Calculated properties

Crystal  Space group  Case  Functional  Remark  Result
ZrSrSe3  Pnma  -  GGA-PBEsol  -  computed band gap 0.2 eV
Ag5Cu  Cmmm  (001) biaxial strain, ε = +1.5%  GGA-PBEsol  -  E_strain 1.540 meV/atom; direction-averaged in-plane stress σip (positive for tension) 0.851 GPa
Pt4Pd4Mg  I4/mmm  -  AM05  doubtful: it includes the strain energy of another functional's geometry  E_form -0.2 eV/atom
IrFeAs  P-62m  in the FeCoAs lattice  PBEsol+SOC  -  net magnetization 0.7 μB/atom
ordered Ge0.5Sn0.25Si0.25O2  Imm2  -  GGA-PBEsol  -  volume per atom 10 Å³/atom
LiSrAs  P6_3/mmc  -  LDA  -  computed direct band gap 1.212 eV
Sn2In3Ni4Sb  P3m1  (0001) biaxial strain, ε = -2.4%  r²SCAN  -  volume per atom 18 Å³/atom
Nb2C  P-3m1  (11-20) biaxial strain, ε = +2%  GGA-PBEsol  -  density of states within about 0.2 eV of the Fermi energy 0.472 states/eV per atom; mean Fermi speed 2.780 10⁵ m/s; E_strain 15.25 meV/atom; direction-averaged in-plane stress σip (positive for tension) 8.664 GPa